DFT results

r²SCAN run on reduced-density amorphous InGaZnO4 (ρ = 5.53 g cm⁻³), Zn atom (bonded to 5 O; 3.64 Å from the defect) at an O vacancy holding one H (charge +1; as H on metal; the missing O was bonded to 2 In and 1 Zn; nearest metals In at 2.1 Å, In at 2.1 Å, Zn at 2.7 Å, Zn at 3.6 Å and Zn at 3.6 Å) (remark: such values missed their lab check; a learned potential made the glass) finished: quadrupole coupling C_Q of ⁶⁷Zn = -14.2 MHz, field-gradient asymmetry η = 0.80